{"compound": "CoNiPd2Si8", "space_group": "Pmmm", "method": "DFT (LDA)", "remark": "doubtful: it includes the strain energy of another functional's geometry", "excess enthalpy over a mechanical mixture of Pmmm CoNi₃Si₈ and Pmmm CoPd₃Si₈ [meV per atom]": 11.38}